DFT results

formula; space group; case; method; remark; result
Fe4Co6Pd5Pt; P-1; -; DFT-HSE06; doubtful: the cells may differ in a second way, such as a distortion that only some of them made, so their differences needn't come from the stated change; "DOS near EF (about ±0.4 eV) 0.350 states/eV per atom; spin polarization near the Fermi level -35.07 %; max. atomic spin moment ms 3.279 μ_B"
Pb2SnNb3O9; Cmmm; -; LDA (VWN); -; DOS near EF (about ±0.4 eV) 0.369 states/eV per atom
Mn2B; Fddd; shear strain of +1.2% between the [001] and [100] directions; AM05; -; DOS near EF (about ±0.4 eV) 0.971 states/eV per atom
Sb2As2Te3; Pm; under 3 GPa pressure; r2SCAN+D3(BJ); doubtful: the k-mesh, or the interpolation on it, may be too coarse; DOS near EF (about ±0.4 eV) 0.170 states/eV per atom
KV2S2O; P4/mmm; -; DFT-r2SCAN; -; "DOS near EF (about ±0.4 eV) 0.294 states/eV per atom; Voigt–Reuss–Hill shear modulus 34.10 GPa; E_VRH 86.19 GPa; max. atomic spin moment ms 1.708 μ_B; VRH Poisson's ratio 0.264"
ordered Sn1.5Si2.5GeC3; P3m1; biaxially strained by -0.8% in the (0001) plane; r2SCAN+rVV10; -; "DOS near EF (about ±0.4 eV) 0.134 states/eV per atom; strain energy per atom 1.740 meV atom⁻¹; avg. in-plane stress (+ = tension) -2.273 GPa"
Pt2P; P4/mmm; -; DFT-HSE06; -; DOS near EF (about ±0.4 eV) 0.290 states/eV per atom
NbMoSeTe3; P-6m2; uniaxially strained by -2.25% along [1-100]; BEEF-vdW; -; "DOS near EF (about ±0.4 eV) 0.635 states/eV per atom; strain energy per atom 3.663 meV atom⁻¹; stress along the uniaxial loading direction (positive for tension) -1.899 GPa"